{"compound": "(10-11)-oriented Ti2Ni2Zn3 surface", "space_group": "R-3m", "system": "thickness t = 10.7 Å", "method": "DFT-r2SCAN", "workfunction [eV]": 3.4}
{"compound": "(100)-oriented SrRhCoAs2 surface", "space_group": "I-4m2", "system": "thickness t = 7.8 Å", "method": "HSE12", "workfunction [eV]": 4.1}
{"compound": "(001)-oriented Au6Cu5In surface", "space_group": "P2/m", "system": "thickness t = 6.6 Å", "method": "DFT-HSE06", "remark": "doubtful: the differences between the cells may be largely numerical noise or rounding", "workfunction [eV]": 4.9}
{"compound": "SrSc4Zn5", "system": "slab cut parallel to the (110) plane, around 7 Å in thickness, indices relative to the ordered structure's axes, outermost Sr exchanged for Ca", "method": "DFT-HSE06", "workfunction [eV]": 3.8}
{"compound": "(110)-oriented In2PAs surface", "space_group": "P4/mmm", "system": "thickness t = 13.9 Å", "method": "mBEEF", "workfunction [eV]": 4.9}
{"compound": "(110)-oriented ScZr4Ru5 surface", "space_group": "P4/mmm", "system": "thickness t = 6.8 Å", "method": "DFT-r2SCAN", "workfunction [eV]": 4.4}
{"compound": "(100)-oriented In4SbTe3 surface", "space_group": "I4/mmm", "system": "thickness t = 12.3 Å", "method": "DFT-HSE06", "workfunction [eV]": 4.5}
{"compound": "Sc2ZrN3", "space_group": "Immm", "system": "(001) surface, 4.8 Å film", "method": "DFT-r2SCAN", "workfunction [eV]": 2.2}